Computed values

1. the reaction acac* + N2H4* → Hacac* + NH2NH* on Rh(111), Hacac: acetylacetone (enol), acac: acetylacetonate: harmonic transition-state theory on RPBE//rev-vdW-DF2 (remark: a lower minimum lies just before the saddle) log10 of the forward reaction rate per site in s⁻¹ at unit coverages and 200 °C 9.3, log10 of the forward reaction rate per site in s⁻¹ at unit coverages and 300 °C 9.8, log10 of the forward reaction rate per site in s⁻¹ at unit coverages and 400 °C 10.1
2. reaction Al(CH3CH(CH2)CH3)(Me-amd)* → Al(CH3CH(CH2)CH3)* + Me-amd* on Al-terminated θ-CuAl2(001), Me-amd: N,N'-dimethylacetamidinate: harmonic transition-state theory on optB88-vdW//rev-vdW-DF2 (remark: the same calculation in rev-vdW-DF2 missed its lab check on barriers; the saddle has no imaginary mode on a rigid slab; DFT didn't follow the whole path) lg(k_fwd/s⁻¹) at 200 °C 4.5, lg(k_fwd/s⁻¹) at 300 °C 5.9, lg(k_fwd/s⁻¹) at 400 °C 7.0, log10 of the reverse rate coefficient in s⁻¹ per surface site at 300 °C, for unit coverages of the reacting species 6.6
3. reaction Ru(C2H5)Cp(CO)2* + O* → Ru(C2H4)Cp(CO)2* + OH* on Ru(10-15): harmonic transition-state theory on optB88-vdW//rev-vdW-DF2 (remark: the same calculation in rev-vdW-DF2 missed its lab check on barriers) log10 of the forward reaction rate per site in s⁻¹ at unit coverages and 200 °C -9.3, log10 of the forward reaction rate per site in s⁻¹ at unit coverages and 300 °C -5.5, log10 of the forward reaction rate per site in s⁻¹ at unit coverages and 400 °C -2.9, log10 of the reverse rate coefficient in s⁻¹ per surface site at 300 °C, for unit coverages of the reacting species -14.5
4. surface reaction Al(CH3)2(ads) + MoBr4(ads) → Al(CH3)2Br(ads) + MoBr3(ads) on Mo(110): harmonic transition-state theory on RPBE//rev-vdW-DF2 (remark: only an estimate, as no saddle converged; a reactant or product has no intact minimum) log10 of the forward reaction rate per site in s⁻¹ at unit coverages and 200 °C 1.3, log10 of the forward reaction rate per site in s⁻¹ at unit coverages and 300 °C 3.1, log10 of the forward reaction rate per site in s⁻¹ at unit coverages and 400 °C 4.4